Sr2WO4 (Fmmm) | r2SCAN meta-GGA | density of states within about 0.4 eV of the Fermi level: 0.328 states/eV per atom
Pt7Al (Fm-3m) | r2SCAN meta-GGA | density of states within about 0.4 eV of the Fermi level: 0.939 states/eV per atom
CoNi3GeSi3 (R3) | HSE06 hybrid DFT | density of states within about 0.4 eV of the Fermi level: 0.215 states/eV per atom
Ca2Ir3Si (R-3m), substitutional Ni on the Si site, 1 in 4 | DFT (PBEsol) | density of states within about 0.4 eV of the Fermi level: 0.711 states/eV per atom
CoPt3Ni2Si6 (P4mm), substitutional Fe on the Ni site (site 1 of 2), 1 in 8 | DFT (PBEsol) | density of states within about 0.4 eV of the Fermi level: 0.305 states/eV per atom
CaY2HfP4 (P2/m), substitutional Sc on the Hf site, 1 in 4 | vdW-DF-cx | density of states within about 0.4 eV of the Fermi level: 0.221 states/eV per atom
Ba2CuO3 (Immm), Y substituting for Ba, 1 in 10 | vdW-DF2 (remark: doubtful: the average over energy may be far from the value at the Fermi level itself, and can even change the other way) | density of states within about 0.4 eV of the Fermi level: 0.177 states/eV per atom
ordered MoSe0.5Te1.5, neutral Te vacancy defect (site 1 of 3) in a sheet, 36-atom cell | r2SCAN meta-GGA | density of states within about 0.4 eV of the Fermi level: 0.298 states/eV per atom
ZrSnS3Se (P1) | r2SCAN-L | density of states within about 0.4 eV of the Fermi level: 0.139 states/eV per atom
CrIr3 (P63/mmc) | r2SCAN+rVV10 | density of states within about 0.4 eV of the Fermi level: 0.710 states/eV per atom | spin polarisation near the Fermi level: 37.88 % | largest spin moment on one atom: 1.917 μB
ScNiZnAl (Imm2) | r2SCAN meta-GGA | density of states within about 0.4 eV of the Fermi level: 0.432 states/eV per atom | shear modulus (Hill average): 53.10 GPa | Young's modulus (Hill average): 138.8 GPa | Poisson's ratio (Hill average): 0.307 | longitudinal speed of sound in a polycrystal: 5.851 km/s | transverse speed of sound in a polycrystal: 3.089 km/s
HfTiGaC (P-3m1) | rev-vdW-DF2 | density of states within about 0.4 eV of the Fermi level: 0.369 states/eV per atom